Calculated properties

1. RhCo3Ag3Cu [P-4m2]: r²SCAN theoretical band-gap energy 0.0 eV
2. C3H3BrN2S3 [P2_1/m]: LC-ωPBE theoretical band-gap energy 7.3 eV
3. AuBiS [P1]: HSE theoretical band-gap energy 0.5 eV
4. TaCo [Pnma]: HSE theoretical band-gap energy 0.0 eV